DFT results

Sr2PdCuAs4, (110) film, about 8 Å thick (on the ordered crystal's own axes), with Ni for the outermost Pd
functional: optB88-vdW
D(E) averaged from about 0.2 eV below to about 0.2 eV above E$_F$: 0.452 states/eV per atom